Calculated properties

Q: What does r²SCAN give for Rh$_3$Ir$_3$Pt [R-3]?
A: The ⟨V$_{Bader}$⟩(Rh) is 13.3 Å³, the ⟨V$_{Bader}$⟩(Ir) is 14.6 Å³ and the ⟨V$_{Bader}$⟩(Pt) is 15.1 Å³.

Task: estimate the r²SCAN result for Ca$_2$Pt$_3$Al$_4$Ge [P-4m2].
Answer: ⟨V$_{Bader}$⟩(Ca) 13.7 Å³, ⟨V$_{Bader}$⟩(Pt) 35.1 Å³, ⟨V$_{Bader}$⟩(Al) 7.9 Å³ and ⟨V$_{Bader}$⟩(Ge) 25.0 Å³

Task: estimate the r²SCAN result for Pd$_{12}$PtAu$_3$ [P4/mmm].
Answer: ⟨V$_{Bader}$⟩(Pd) 14.9 Å³, ⟨V$_{Bader}$⟩(Pt) 16.9 Å³ and ⟨V$_{Bader}$⟩(Au) 17.2 Å³

Q: What does r²SCAN+rVV10 give for C$_6$H$_{18}$N$_8$O$_6$S$_2$ [P-1]?
A: The ⟨V$_{Bader}$⟩(C) is 5.2 Å³, the ⟨V$_{Bader}$⟩(H) is 2.4 Å³, the ⟨V$_{Bader}$⟩(O) is 16.8 Å³, the ⟨V$_{Bader}$⟩(N) is 14.8 Å³ and the ⟨V$_{Bader}$⟩(S) is 29.9 Å³.

Q: What does r²SCAN give for ScRu2In [Fm-3m]?
A: The ⟨V$_{Bader}$⟩(Sc) is 9.8 Å³, the ⟨V$_{Bader}$⟩(Ru) is 19.9 Å³ and the ⟨V$_{Bader}$⟩(In) is 15.9 Å³.

Q: What does r²SCAN give for Ca$_4$MgPd$_5$ [P4/mmm]?
A: The ⟨V$_{Bader}$⟩(Ca) is 13.3 Å³, the ⟨V$_{Bader}$⟩(Mg) is 6.2 Å³ and the ⟨V$_{Bader}$⟩(Pd) is 28.8 Å³.

Task: estimate the r²SCAN result for Y$_6$Pd$_2$C [P2$_1$/c].
Answer: ⟨V$_{Bader}$⟩(Y) 19.9 Å³, ⟨V$_{Bader}$⟩(Pd) 40.2 Å³ and ⟨V$_{Bader}$⟩(C) 19.8 Å³

Q: What does r²SCAN give for (NH4)2In2B2P4O16(OH)2 [P-1]?
A: The ⟨V$_{Bader}$⟩(N) is 15.2 Å³, the ⟨V$_{Bader}$⟩(H) is 2.4 Å³, the ⟨V$_{Bader}$⟩(In) is 11.4 Å³, the ⟨V$_{Bader}$⟩(B) is 1.1 Å³, the ⟨V$_{Bader}$⟩(P) is 2.8 Å³ and the ⟨V$_{Bader}$⟩(O) is 15.7 Å³.

Task: estimate the r²SCAN result for Hf$_{11}$Ga$_{10}$ [I4/mmm].
Answer: ⟨V$_{Bader}$⟩(Hf) 16.1 Å³ and ⟨V$_{Bader}$⟩(Ga) 21.2 Å³

Task: estimate the r²SCAN result for BaCu$_3$Se$_3$ [Pm-3n].
Answer: ⟨V$_{Bader}$⟩(Ba) 29.1 Å³, ⟨V$_{Bader}$⟩(Cu) 14.8 Å³ and ⟨V$_{Bader}$⟩(Se) 27.4 Å³

Task: estimate the r²SCAN result for Y$_6$GeAs$_2$Se$_3$ [C2/m].
Answer: ⟨V$_{Bader}$⟩(Y) 15.9 Å³, ⟨V$_{Bader}$⟩(Ge) 34.0 Å³, ⟨V$_{Bader}$⟩(As) 33.3 Å³ and ⟨V$_{Bader}$⟩(Se) 32.9 Å³

Q: What does r²SCAN give for Ba$_3$Sr$_7$Ga$_4$ [C2/m]?
A: The ⟨V$_{Bader}$⟩(Ba) is 38.5 Å³, the ⟨V$_{Bader}$⟩(Sr) is 29.5 Å³ and the ⟨V$_{Bader}$⟩(Ga) is 62.6 Å³.

Task: estimate the r²SCAN result for Sr$_2$FeRh$_2$ [C2/c].
Answer: ⟨V$_{Bader}$⟩(Sr) 19.8 Å³, ⟨V$_{Bader}$⟩(Fe) 19.1 Å³ and ⟨V$_{Bader}$⟩(Rh) 27.9 Å³

Q: What does r²SCAN give for CaPd$_2$B [P6$_2$22]?
A: The ⟨V$_{Bader}$⟩(Ca) is 12.8 Å³, the ⟨V$_{Bader}$⟩(Pd) is 21.2 Å³ and the ⟨V$_{Bader}$⟩(B) is 9.7 Å³.

Q: What does r²SCAN give for Y$_4$Ni$_3$RuSi$_4$ [P-4m2]?
A: The ⟨V$_{Bader}$⟩(Y) is 16.8 Å³, the ⟨V$_{Bader}$⟩(Ni) is 13.7 Å³, the ⟨V$_{Bader}$⟩(Ru) is 19.1 Å³ and the ⟨V$_{Bader}$⟩(Si) is 21.9 Å³.

Task: estimate the r²SCAN+rVV10 result for Rb2NpPuSe4 [P2/m].
Answer: ⟨V$_{Bader}$⟩(Rb) 28.7 Å³, ⟨V$_{Bader}$⟩(Np) 22.5 Å³, ⟨V$_{Bader}$⟩(Pu) 22.1 Å³ and ⟨V$_{Bader}$⟩(Se) 38.3 Å³

Task: estimate the r²SCAN+U result for Ag$_3$CuF$_6$ [P2$_1$/c].
Answer: ⟨V$_{Bader}$⟩(Ag) 17.0 Å³, ⟨V$_{Bader}$⟩(Cu) 8.6 Å³ and ⟨V$_{Bader}$⟩(F) 12.4 Å³

Q: What does r²SCAN give for BaRh$_2$Sn [P6$_3$/mmc]?
A: The ⟨V$_{Bader}$⟩(Ba) is 29.0 Å³, the ⟨V$_{Bader}$⟩(Rh) is 23.4 Å³ and the ⟨V$_{Bader}$⟩(Sn) is 25.4 Å³.

Task: estimate the r²SCAN+rVV10 result for LiGaHfBr$_6$ [P-31c].
Answer: ⟨V$_{Bader}$⟩(Li) 3.8 Å³, ⟨V$_{Bader}$⟩(Ga) 23.3 Å³, ⟨V$_{Bader}$⟩(Hf) 12.6 Å³ and ⟨V$_{Bader}$⟩(Br) 37.3 Å³

Q: What does r²SCAN give for CaPtAl$_{11}$ [C2/m]?
A: The ⟨V$_{Bader}$⟩(Ca) is 14.0 Å³, the ⟨V$_{Bader}$⟩(Pt) is 35.0 Å³ and the ⟨V$_{Bader}$⟩(Al) is 15.8 Å³.

Task: estimate the r²SCAN result for Y$_2$Pd$_{21}$Si$_6$ [Fm-3m].
Answer: ⟨V$_{Bader}$⟩(Y) 14.6 Å³, ⟨V$_{Bader}$⟩(Pd) 17.3 Å³ and ⟨V$_{Bader}$⟩(Si) 9.3 Å³

Task: estimate the r²SCAN result for half-Heusler DyPdBi.
Answer: ⟨V$_{Bader}$⟩(Dy) 17.8 Å³, ⟨V$_{Bader}$⟩(Pd) 23.4 Å³ and ⟨V$_{Bader}$⟩(Bi) 32.9 Å³

Q: What does r²SCAN give for Bi6TeO12 [R-3]?
A: The ⟨V$_{Bader}$⟩(Bi) is 19.2 Å³, the ⟨V$_{Bader}$⟩(Te) is 8.8 Å³ and the ⟨V$_{Bader}$⟩(O) is 14.5 Å³.

Q: What does r²SCAN give for Li3MnNp3Se8 [R-3m]?
A: The ⟨V$_{Bader}$⟩(Li) is 4.0 Å³, the ⟨V$_{Bader}$⟩(Mn) is 12.1 Å³, the ⟨V$_{Bader}$⟩(Np) is 21.2 Å³ and the ⟨V$_{Bader}$⟩(Se) is 35.1 Å³.